Computed values

Al2InLa3H18 [P-3] was studied in r2SCANh, where its net moment equals 0.00 μB per atom.
Bi2CdK4 [R-3m] was studied in r2SCAN+rVV10, where its energy of formation equals -0.46 eV per atom.
Within r2SCAN+rVV10, CdSiP2 [Pmc21] is found to have a lowest optical vibration at Γ of 39 cm⁻¹ and a highest vibration at Γ, with the longitudinal shift of 535 cm⁻¹.
Within DFT-r2SCAN, AgNbMoO6 [Cm] is found to have a density of 5.30 g/cm³, an energy above competing phases of 36 meV/atom and a cohesive energy of 5.62 eV/atom.
Within r2SCAN+rVV10, TlSbO3 [P-31c] is found to have an exfoliation energy of 17.0 meV/Å².
Within r2SCAN+rVV10, Cs2NbBr6 [Fm-3m] is found to have a density of 4.56 g/cm³, an energy above competing phases of -52 meV/atom and a cohesive energy of 3.51 eV/atom.
Ru2CaP2 [I4/mmm] was studied in PBEsol, quasi-harmonic to first order, where its mean linear thermal expansion at 300 K by PBEsol equals 11.2 10⁻⁶/K, its mean linear thermal expansion from 300 to 1000 K by PBEsol equals 11.9 10⁻⁶/K, its mean Grüneisen parameter at 300 K by PBEsol equals 1.58 and its thermal pressure coefficient at 300 K by PBEsol equals 3.70 MPa/K.
Within DFT-PBEsol, AlHg2LiCl6 [P1] (window: 120 400) is found to have a strongest Raman line between 120 and 400 cm⁻¹ of 153 cm⁻¹, a scattering efficiency of the strongest Raman line between 120 and 400 cm⁻¹ of 715.6 10⁻⁹ per cm and steradian, a scattering efficiency of all the Raman lines between 120 and 400 cm⁻¹, longitudinal ones aside of 1481.2 10⁻⁹ per cm and steradian, a share of the strongest Raman line between 120 and 400 cm⁻¹ in the spectrum's area of 42 % and a highest vibration at Γ, without the longitudinal shift of 509 cm⁻¹.
ZnNa2K2Sb2 [R-3m] was studied in r2SCAN+rVV10, where its net moment equals 0.00 μB per atom.
GdMn2B6 [Immm] was studied in PBEsol, quasi-harmonic to first order, where its mean linear thermal expansion at 300 K by PBEsol equals 5.5 10⁻⁶/K, its mean linear thermal expansion from 300 to 1000 K by PBEsol equals 7.4 10⁻⁶/K, its mean Grüneisen parameter at 300 K by PBEsol equals 1.23 and its thermal pressure coefficient at 300 K by PBEsol equals 3.77 MPa/K.
TaI2BrF6 [P1] was studied in r2SCAN+D4, where its net moment equals 0.00 μB per atom.
Within DFT-r2SCAN, Nb2TaO3 [P4/mmm] (wavelength: 633, thickness: 10) is found to have a chroma C* of 5, a share of sunlight that a flat surface absorbs of 43 %, a transmittance of daylight through a film 10 nm thick of 23 %, a width of the hyperbolic range of photon energy of 0.00 eV and a contrast of the reflectance between polarisations at 633 nm of 3 points.